{"compound": "Bi2Te2Se/WSe2 bilayer", "method": "r²SCAN+rVV10 with HSE06 band edges", "remark": "this method failed a lab check: barrier for holes", "valence band offset ΔE_v (positive if lower in Bi2Te2Se) [eV]": 0.331}
{"compound": "GdSi on top of ZnS(110)", "method": "r²SCAN with HSE06 band edges", "remark": "this method failed a lab check: a barrier's change between two contacts on one III–V crystal; this method failed a lab check: a barrier's change between two nitrides or other such compounds on Si or Ge; 4f levels left out", "barrier height Φ_Bn [eV]": 2.14, "barrier height Φ_Bp [eV]": 1.22}
{"compound": "Hg0.5Mg0.5S0.0625Se0.9375/ZnTe heterojunction on a (001) GaSb substrate", "method": "HSE06 + SOC", "conduction band offset ΔE_c (positive if lower in Hg0.5Mg0.5S0.0625Se0.9375) [eV]": 1.425, "valence band offset ΔE_v (positive if lower in ZnTe) [eV]": -0.832, "calculated band gap of Hg0.5Mg0.5S0.0625Se0.9375 [eV]": 1.366, "calculated band gap of ZnTe [eV]": 1.959}
{"compound": "ScAl3 on top of Si(110)", "method": "r2SCAN", "interface energy [J m⁻²]": 0.74}
{"compound": "GaN covered by a-Ti0.9Mg0.1O1.9", "method": "r²SCAN with hybrid band edges", "remark": "a learned potential made the glass; this method failed a lab check: barrier for electrons", "CBO (Ti0.9Mg0.1O1.9 relative to GaN) [eV]": 0.594}
{"compound": "Pt2Si on top of CdTe(110)", "method": "r²SCAN with HSE06 band edges", "remark": "this method failed a lab check: a barrier's change between two contacts on one III–V crystal; this method failed a lab check: a barrier's change between two nitrides or other such compounds on Si or Ge", "barrier height Φ_Bn [eV]": 0.08, "barrier height Φ_Bp [eV]": 1.17}
{"compound": "In0.1875Ga0.8125As0.6875Sb0.3125/AlAs1−xSbx (x = 0.375) heterojunction on a (001) AlAs0.625Sb0.375 substrate", "method": "HSE06 + SOC", "conduction band offset ΔE_c (positive if lower in In0.1875Ga0.8125As0.6875Sb0.3125) [eV]": 0.547, "valence band offset ΔE_v (positive if lower in AlAs0.625Sb0.375) [eV]": 0.415, "calculated band gap of In0.1875Ga0.8125As0.6875Sb0.3125 [eV]": 0.597, "calculated band gap of AlAs0.625Sb0.375 [eV]": 1.559}
{"compound": "hexagonal Cr2AlC(10-10) on top of orthorhombic SrBi2Ta2O9(110)", "method": "r²SCAN+rVV10", "minimum distance across the interface d_min [Å]": 1.82, "interface dipole potential step ΔV [eV]": 0.83}
{"compound": "Re(0001)/ScPO4(100) (zircon type)", "method": "r²SCAN+rVV10", "interlayer distance at the interface [Å]": 2.12}
{"compound": "rhombohedral Ba3Nb2O8(0001)/trigonal Se(10-10) heterojunction", "method": "r²SCAN+rVV10 with HSE06 band edges", "valence band offset ΔE_v (positive if lower in Se) [eV]": -1.07, "conduction band offset ΔE_c (positive if lower in Se) [eV]": 3.54}
{"compound": "MoIr3 on top of 3C-SiC(110)", "method": "r2SCAN", "interface energy [J m⁻²]": 2.11}
{"compound": "Ge covered by a-Al0.9Mg0.1O1.45", "method": "r²SCAN with hybrid band edges", "remark": "a learned potential made the glass; this method failed its lab check", "CBO (Al0.9Mg0.1O1.45 relative to Ge) [eV]": 2.926, "VBO (hole barrier) [eV]": 3.541}
{"compound": "Ni(001)/ZnO(11−20) (wurtzite type)", "method": "r²SCAN+rVV10", "remark": "this method failed a lab check: a work of adhesion's change between two substrates", "ideal work of separation (W_sep) [J m⁻²]": 2.05, "work of adhesion W_ad (at most 2γ_metal) [J m⁻²]": 2.05, "equilibrium wetting angle θ_eq [°]": 107}
{"compound": "monoclinic Ga4GeO8(20-1)/cubic InSb(111)A heterojunction", "method": "r²SCAN+rVV10 with HSE06 band edges", "valence band offset ΔE_v (positive if lower in InSb) [eV]": -3.27, "conduction band offset ΔE_c (positive if lower in InSb) [eV]": 0.89}
{"compound": "GaN covered by a-Al0.9Mg0.1O1.24N0.14", "method": "r²SCAN with hybrid band edges", "remark": "a learned potential made the glass", "VBO (hole barrier) [eV]": 1.16}
{"compound": "GaAs1−xSbx (x = 0.9375)/AlxGa1−xSb (x = 0.3125) heterojunction on a (110) GaSb substrate", "method": "HSE06 + SOC", "conduction band offset ΔE_c (positive if lower in GaAs0.0625Sb0.9375) [eV]": 0.389, "valence band offset ΔE_v (positive if lower in Al0.3125Ga0.6875Sb) [eV]": 0.112, "calculated band gap of GaAs0.0625Sb0.9375 [eV]": 0.481, "calculated band gap of Al0.3125Ga0.6875Sb [eV]": 0.983}